DFT results

We ran transition-state theory on RPBE//r2SCAN+rVV10 on the reaction O-Zr(C5H5)(NMe2)2* + O3 → O-Zr(C5H5)(NMe2)(NMeCH2-OOOH)* (oxidant's insertion; following O-H* + ZrCp(NMe2)3 → O-Zr(C5H5)(NMe2)2* + HNMe2; the grafted Zr is bonded to one O of the surface) on SiO₂(101) surface (α-cristobalite) bearing 4.9 OH/nm² as single silanols (1.63 nm² cell) (remark: not checked against measurements; a higher saddle may lie on the way; a lower path may exist; one determinant describes ozone poorly) and found that its log10 of the rate in s⁻¹ per unoccupied site for gas-phase reactant at 1 Torr crossing the barrier at 100 °C is 3.5, its log10 of the rate in s⁻¹ per unoccupied site for gas-phase reactant at 1 Torr crossing the barrier at 200 °C is 2.9, its log10 of the rate in s⁻¹ per unoccupied site for gas-phase reactant at 1 Torr crossing the barrier at 300 °C is 2.6 and its log10 of the rate in s⁻¹ per unoccupied site for gas-phase reactant at 1 Torr crossing the barrier at 400 °C is 2.4.

We ran DFT-HSE06 on an adatom of In on free-standing monolayer PdSe2 (pentagonal) (remark: not checked against measurements) and found that its binding energy of the free neutral atom to the sheet (positive if bound) is 1.52 eV.